DFT results

r2SCAN gives ScRe2O6 [No. 14] an electronic density of states N(EF) with SO coupling of 0.34 per eV per atom.
r2SCAN predicts that Au3InSb [No. 63] has an electronic density of states N(EF) with SO coupling of 0.28 per eV per atom.
r2SCAN predicts that CaU3P4 [Cmmm] has an electronic density of states N(EF) with SO coupling of 0.85 per eV per atom.
r2SCAN gives BaPt3As [No. 63] an electronic density of states N(EF) with SO coupling of 0.47 per eV per atom.
r2SCAN+rVV10 gives MnTe2 [No. 166] an electronic density of states N(EF) with SO coupling of 0.33 per eV per atom.
r2SCAN gives Ba4Ir [No. 141] an electronic density of states N(EF) with SO coupling of 0.85 per eV per atom.
r2SCAN gives HfIrAl [No. 63] an electronic density of states N(EF) with SO coupling of 0.40 per eV per atom and a cohesive energy Ec including the spin-orbit interaction of 6.34 eV atom⁻¹.
r2SCAN gives Sc3Zr3TaN8 [No. 166] an electronic density of states N(EF) with SO coupling of 0.15 per eV per atom and a cohesive energy Ec including the spin-orbit interaction of 6.87 eV atom⁻¹.
r2SCAN+rVV10 predicts that Ce4N2Te3 [No. 12] has an electronic density of states N(EF) with SO coupling of 0.65 per eV per atom.
r2SCAN gives Ba3HfRu2O9 [No. 194] an electronic density of states N(EF) with SO coupling of 0.19 per eV per atom.
r2SCAN gives Ti4IrIn [No. 12] an electronic density of states N(EF) with SO coupling of 0.60 per eV per atom.
r2SCAN+rVV10 predicts that SrAu2Bi2 [No. 139] has an electronic density of states N(EF) with SO coupling of 0.33 per eV per atom.